DFT results

crystal, symmetry, system, functional, surface energy of the lowest termination of (110) [J/m²]
Gd4Bi2O9, I4/m, face: (1 1 0), DFT (r2SCAN), 0.68
zincblende BeSe, F-43m, face: (1 1 0), r2SCAN+rVV10, 0.72